bixbyite indium sesquioxide, magnesium on the indium site complexed with aluminum on the indium site (Mg_{In}–Al_{In}), charge 0, spin 1/2, on the In site with 6 O at a mean 2.18 Å and the In site with 6 O at a mean 2.19 Å, about C1 symmetry, nucleus: In with 6 O at 2.10 to 2.28 Å, 4.67 Å from the atom with the most spin / DD-PBE0 on HSE06 geometries (remark: a lower, rearranged state exists) / quadrupole coupling eQVzz/h of ¹¹⁵In: -179 MHz / net spin on the atom (in its Voronoi cell): 0.001 electrons
Si3H8_ad → SiH3SiH2_ad + SiH3_ad on I-precovered NbSi2(10-12) (Si-term., 5.2 I_ad/nm²), supercell area of 1.53 nm² / RPBE//rev-vdW-DF2 (remark: DFT didn't follow the whole path) / energy of the transition state relative to the gas-phase reactant: 1.87 eV
RhH(PF3)4 adsorbed on Rh(111) precovered with 5.7 CO per nm², 1.57 nm² cell / optB88-vdW//rev-vdW-DF2 (remark: the same calculation in rev-vdW-DF2 missed its lab check on clean surfaces; it binds differently on the clean surface) / change in adsorption energy from the clean surface (positive if weaker): -0.04 eV
As dangling bond (backed by two Ga) with Se in place of the As near the interface of Al2O3 on As-terminated GaAs(001), depth 0.7 Å in the GaAs, upper As-terminated (001) face against Al2O3, interface 1 / hybrid DFT (HSE06) (remark: one site in one model; a metastable level; the carrier is trapped on other atoms nearby; this method missed its lab check) / transition level above valence band of GaAs (+2/+1): 0.02 eV
amorphous In-Ga-O with In:Ga = 3:1, O atom (bonded to 4 In; 3.28 Å from the defect) at interstitial H (charge -1; as H on metal; nearest metals In at 1.8 Å, In at 1.9 Å, Ga at 2.8 Å, In at 3.1 Å and In at 3.4 Å) / DFT (r2SCAN) (remark: not checked against measurements; a learned potential made the glass; usually not the lowest form at this charge; without the cell's charged background, about 0.2 eV higher per unit of positive charge; with the core hole its sign may differ) / initial-state O 1s binding-energy shift (relative to its element's mean in the defect-free film): 0.50 eV / initial-state O 1s binding-energy shift (relative to the same atom without the defect): 0.04 eV
reaction Ir(MeCp)(cod)* + O* → Ir(cyclo[CCH2CH2CHCHCH2CH2CH])(MeCp)* + OH* on Ir(111) precovered with 5.0 O per nm², 1.61 nm² cell, cod: 1,5-cyclooctadiene / harmonic transition-state theory on rev-vdW-DF2 (remark: this method missed its lab check on clean surfaces' barriers; may be too fast, as any rise to the separated fragments isn't counted) / log10 of the forward rate constant in s⁻¹ (200 °C, per site at unit coverages): 3.0 / log10 of the forward rate constant in s⁻¹ (300 °C, per site at unit coverages): 4.8 / log10 of the forward rate constant in s⁻¹ (400 °C, per site at unit coverages): 6.1
amorphous InGaZn4O7 capped with amorphous HfO2, Hf atom (bonded to 6 O at 2.01 to 2.24 Å; 2.5 Å from the defect's centre; 4.3 Å into the amorphous HfO2 from the interface) at an O vacancy (charge +2; 3.1 Å into the amorphous HfO2 from the interface) in a stack / PBEsol ΔSCF on HSE06 geometries (remark: atoms' shifts narrowly missed their lab check; one small model of the interface; includes a wider rearrangement of the stack; the frozen core made Hf's shifts 21% too large in test molecules) / core-level Hf 4f binding-energy shift (relative to the mean line inside the amorphous HfO2 without the defect): 0.42 eV / initial-state part of the Hf 4f shift (relative to the mean line inside the amorphous HfO2 without the defect): 0.44 eV / final-state (screening) part of the Hf 4f shift (relative to the mean line inside the amorphous HfO2 without the defect): -0.02 eV
Si3H8* → SiH3SiH2SiH2* + H* on Ni/Si-terminated NiSi(111) with 2.6 preadsorbed PF3 per nm², supercell area of 1.16 nm² / harmonic transition-state theory on RPBE//rev-vdW-DF2 (remark: an adsorbed state may be short-lived; the reactant is unbound in this method, so this means little) / log10 of the forward rate constant in s⁻¹ (200 °C): 8.0 / log10 of the forward rate constant in s⁻¹ (300 °C): 8.8 / log10 of the forward rate constant in s⁻¹ (400 °C): 9.4
amorphous phase of In-Ga-Zn-O with 1:4:1 cation stoichiometry, Zn atom (neighbours O at 1.92, 1.98 and 2.03 Å; nearest metal Ga at 2.62 Å; 2.28 Å from the defect) at an O vacancy holding one H (charge 0; as H on metal; the missing O was bonded to 1 In, 1 Ga and 1 Zn; nearest metals Zn at 2.3 Å, Ga at 2.4 Å, In at 2.6 Å, Ga at 2.9 Å and Zn at 3.1 Å) / HSE06 on r²SCAN geometries (remark: not checked against measurements; a learned potential made the glass; the isotropic part lacks core polarization; this form is never the stable one in HSE06) / isotropic ⁶⁷Zn hyperfine coupling: 210 MHz / principal ⁶⁷Zn hyperfine value (smallest in size): 199 MHz / principal ⁶⁷Zn hyperfine value (middle in size): 202 MHz / principal ⁶⁷Zn hyperfine value (largest in size): 229 MHz
amorphous In-Zn-O with In:Zn = 1:5, Zn atom (bonded to 4 O; 2.72 Å from the defect) at interstitial H (charge -1; as H on metal; nearest metals Zn at 1.7 Å, Zn at 1.8 Å, Zn at 2.2 Å, Zn at 2.7 Å and Zn at 2.7 Å) / DFT (r2SCAN) (remark: not checked against measurements; a learned potential made the glass; usually not the lowest form at this charge; without the cell's charged background, about 0.2 eV higher per unit of positive charge; with the core hole its sign may differ) / initial-state Zn 1s binding-energy shift (relative to its element's mean in the defect-free film): 0.55 eV / initial-state Zn 1s binding-energy shift (relative to the same atom without the defect): -0.03 eV
pristine (1-102) facet of α-phase Al2O3, C atom (bonded to 2 H, C and S) of intact adsorbed EtSH, surface concentration Γ = 0.82 nm⁻² / r²SCAN ΔSCF on r²SCAN+rVV10 geometries (remark: not checked against measurements; at best metastable, as a reacted form is lower) / core-level C 1s binding-energy shift (relative to C bonded to 2 H, C and S in gaseous EtSH): -0.17 eV / initial-state part of the C 1s shift (relative to C bonded to 2 H, C and S in gaseous EtSH): 0.93 eV / final-state (screening) part of the C 1s shift (relative to C bonded to 2 H, C and S in gaseous EtSH): -1.10 eV
gaseous Mn(CO)3, name: tricarbonylmanganese / binary-encounter-Bethe (BEB) theory on G0W0 levels//ωB97X-D3(BJ) (remark: not checked against measurements) / electron-impact ionization rate coefficient (Maxwellian electrons, kT = 2 eV): 7.8e-16 m³/s / electron-impact ionization rate coefficient (Maxwellian electrons, kT = 3 eV): 4e-15 m³/s / electron-impact ionization rate coefficient (Maxwellian electrons, kT = 5 eV): 1.9e-14 m³/s / electron-impact ionization rate coefficient (Maxwellian electrons, kT = 10 eV): 8.9e-14 m³/s
shorted FeCAP made of (001)-oriented Pca21 Hf0.5Zr0.5O2 and W(110) electrodes, 8 cation planes thick, ordered alloy, bcc W strained to fit the film, abrupt single-domain model, polarization counted from cubic fluorite, with 1/2 O added and 1/2 H added for each outermost cation at its top interface, at the bottom electrode / LDA on r²SCAN+rVV10 geometries (remark: the same calculation in r2SCAN+rVV10 missed its lab check; includes any change in the interface's bonding) / change in the electron barrier on polarization switching (pointing away from the electrode minus toward it): -0.44 eV
a-HfO2 (6.7 F/nm²), Cl atom (in Cl3Si; bonded to Si; one of 3 alike) of reacted SiCl4 (split into Cl3Si (on O) and Cl (on Hf)), surface concentration Γ = 0.84 nm⁻² / r²SCAN on r²SCAN+rVV10 geometries (remark: one small patch, and a learned potential made the glass; the surface is metastable, as it has a lower form; other products may be lower) / Bader charge of Cl (ground state): -0.72 e / Bader charge of Cl (with the core hole, counting its charge): 0.04 e / adsorbate's gain of Bader electrons with the core hole (which overstates the charge transfer): 0.13 / range of the initial-state Cl 2p3/2 shifts over the like atoms (highest less lowest): 0.21 eV
α-cristobalite SiO2(101) with 4.9 single silanols per nm², band of the O-H stretch of weakly hydrogen-bonded OH bonded to Si (the lower in wavenumber of 2 such; 3 modes per cell) at the reacting site before the step O-SiMe3* + BCl3 → O-BCl2* + SiMe3Cl (earlier: SiMe3(NMe2) binds at O-H and loses NMe2 as HNMe2), 1.6 nm² cell / rev-vdW-DF2 (remark: such values missed their lab check in r2SCAN+rVV10) / harmonic wavenumber (intensity-weighted mean): 3536 cm-1
wurtzite gallium(III) nitride in P6_3mc, hexagonal, missing nitrogen atom complexed with magnesium on the gallium site (v_{N}–Mg_{Ga}), μ_tot(q = +2) = 0 μB, μ_tot(q = +1) = 1 μB / DD-r²SCAN (remark: one charge is never the lowest (negative U)) / mass-weighted displacement ΔQ between the charge states (+2/+1): 3.73 amu^½ Å / largest displacement of an atom between the charge states (+2/+1): 0.24 Å
amorphous In-Ga-Zn oxide (In:Ga:Zn = 2:3:1), O atom (bonded to 1 In, 1 Ga and 2 Zn; 3.13 Å from the defect) at an O vacancy holding two H (charge +2; as one H on metal and a hydroxyl; the missing O was bonded to 1 In and 2 Ga; nearest metals Ga at 1.8 Å, In at 2.2 Å, Ga at 2.5 Å, Ga at 3.4 Å and Ga at 3.8 Å) / HSE06 on r²SCAN geometries (remark: such values missed their lab check; a learned potential made the glass; the sign means little, as η is near 1) / quadrupole coupling C_Q of ¹⁷O: 2.20 MHz
monoclinic (P21/c) Hf0.5Zr0.5O2 with La on 3.12% of the cation sites and P on 3.12% of the cation sites, stress-free, one quasi-random Hf15Zr15LaPO64 cell / DFT (r2SCAN) / mean static permittivity (at fixed strain): 19.9 / lowest principal static permittivity (at fixed strain): 16.8 / middle principal static permittivity (at fixed strain): 20.8 / highest principal static permittivity (at fixed strain): 22.2
molybdenum hemicarbide in Pbcn, orthorhombic, F bound to the C vacancy, F coordinated by 4 Mo and 2 C / RPBE on rescaled r²SCAN geometries (remark: not checked against measurements) / binding energy of interstitial F to the vacancy (positive if they attract, without zero-point energy): 0.72 eV / binding energy of interstitial F to the vacancy (positive if they attract, with zero-point energy from r2SCAN): 0.69 eV
amorphous phase of In-Ga-Zn-O with 1:3:6 cation stoichiometry, Zn atom (bonded to 4 O at 1.95 to 2.05 Å), defect-free, melt-quenched sample 7 / LAK on r²SCAN geometries (remark: such values missed their lab check; a learned potential made the glass) / quadrupole coupling C_Q of ⁶⁷Zn: 18.9 MHz
iodine-assisted activation H2* + I* → HI* + H* on Mo(321) precovered with 6.3 I per nm², supercell area of 1.11 nm² / optB88-vdW//rev-vdW-DF2 (remark: not checked against measurements; an adsorbed state may be short-lived) / reaction energy (each species adsorbed separately): 0.77 eV
gaseous BCl2(NiPr2), name: dichloro(diisopropylamino)borane / ωB97X-D3(BJ) / zero-point energy: 5.581 eV
AlCl3 on Al/Sc-terminated Al3Sc(111) in the presence of preadsorbed bromine (7.7 × 10¹⁴ atoms/cm²), supercell area of 1.16 nm² / optB88-vdW//rev-vdW-DF2 (remark: the same calculation in rev-vdW-DF2 missed its lab check on clean surfaces) / adsorption energy (negative if bound): -0.75 eV
an O vacancy with added S near the interface of amorphous Al2O3 on amorphous InGaZn4O7, 0.1 Å into the amorphous Al2O3 from interface 1 / hybrid DFT (HSE06) (remark: one site in one model; a nearby site is lower; a lower state of another sort isn't counted; a lower structure may be missing; the defect moves or rebonds away from this site; its depth differs with its charge; not checked against measurements) / binding energy (positive if bound) relative to a free S atom (Fermi level at the VBM of amorphous InGaZn4O7): 6.09 eV